Calculated properties

According to r2SCAN+rVV10, orthorhombic Sn2SeTe [No. 31] has a lattice constant a of 4.272 Å, a lattice constant b of 11.89 Å, a lattice constant c of 4.731 Å, a density of 6.137 g/cm³, a mean distance to the nearest neighbour of 2.846 Å and a shortest distance from Sn to its first shell of neighbours of 2.738 Å.
At the DFT-r2SCAN level, PbPd6Bi [Cmmm] (P4/mmm order) shows a lattice constant a of 5.782 Å, a lattice constant b of 5.783 Å, a lattice constant c of 8.156 Å, a density of 12.84 g/cm³ and a mean distance to the nearest neighbour of 2.882 Å.
At the DFT-r2SCAN level, tetragonal TiZnBi [No. 139] shows a lattice constant a of 4.212 Å, a lattice constant c of 13.82 Å, a density of 8.730 g/cm³ and a mean distance to the nearest neighbour of 2.837 Å.
According to DFT-r2SCAN, orthorhombic HfZrMo2Si2 [No. 31] has a lattice constant a of 3.503 Å, a lattice constant b of 6.960 Å, a lattice constant c of 8.196 Å, a density of 8.606 g/cm³ and a mean distance to the nearest neighbour of 2.589 Å.
At the DFT-r2SCAN level, trigonal NiGe4 [No. 152] (+2% (0001) biaxial strain) shows a lattice constant a of 6.221 Å, a lattice constant c of 7.651 Å, a density of 6.783 g/cm³, a mean distance to the nearest neighbour of 2.502 Å, a shortest distance from Ge to its first shell of neighbours of 2.480 Å and a longest distance from Ge to its first shell of neighbours of 3.018 Å.
According to DFT-r2SCAN, Si4CSn3 [Cm] (at 1.5 GPa) has a lattice constant a of 12.78 Å, a lattice constant b of 3.907 Å, a lattice constant c of 6.926 Å, a density of 4.670 g/cm³, a mean distance to the nearest neighbour of 2.235 Å and a shortest distance from C to its first shell of neighbours of 1.897 Å.
According to r2SCAN+D3(BJ), rhombohedral Bi2SbGaS6 [No. 160] (3 GPa) has a lattice constant a of 3.812 Å, a lattice constant c of 52.84 Å, a density of 6.008 g/cm³, a mean distance to the nearest neighbour of 2.637 Å, a shortest distance from Ga to its first shell of neighbours of 2.420 Å and a longest distance from Ga to its first shell of neighbours of 2.698 Å.
According to DFT-r2SCAN, tetragonal Ag12In3Sn [No. 123] has a lattice constant a of 4.185 Å, a lattice constant c of 16.89 Å, a density of 9.870 g/cm³ and a mean distance to the nearest neighbour of 2.959 Å.